DFT results

formula, theory, average hole effective mass (HSE06) [m0]
thortveitite-type dicalcium diarsenate, "HSE06 with spin-orbit coupling where it matters, averaged at 300 K, over all directions", 3.03